r2SCAN run on 4H-SiC (P63mc), interstitial C next to interstitial F, 4H polytype, charge -2, Cs symmetry (remark: further local modes may be missing) finished: carbon–carbon bond distance in the defect centre = 1.441 Å, average distance between the defect F atom and 3 neighboring Si atoms = 1.918 Å, total magnetic moment (spin contribution) = 1 μB
HSE06 at r2SCAN's lattice run on C (Fd-3m), interstitial C, charge -1, D2 but nearly D2d symmetry finished: shortest C–C bond length at the defect = 1.292 Å